DFT results

reaction RuO(EtCp)* → Ru(EtCp)* + O* on Ru(10-15) precovered with 11.8 O per nm², surface cell area 1.35 nm² | RPBE//rev-vdW-DF2 (remark: the layer rearranges into a higher form than its reference, and a lower one may exist; the search may have missed a lower arrangement of the layer; it binds differently on the clean surface) | transition-state destabilisation relative to the clean surface, both energies referenced to the gas (positive = less stable) 3.56 eV